Computed values

Formula, System, Theory, Remark, Quadrupole coupling C_Q of ¹⁷O [MHz]
low-density amorphous structure of InGaZnO4 at 5.53 grams per cubic centimetre, "O atom (bonded to 2 In and 1 Ga; 2.54 Å from the defect) at interstitial H (charge +1; as a hydroxyl; nearest metals In at 2.7 Å, In at 2.7 Å, Ga at 2.9 Å, In at 3.6 Å and Ga at 4.0 Å)", LAK on r2SCAN geometries, such values missed their lab check; a learned potential made the glass, 4.03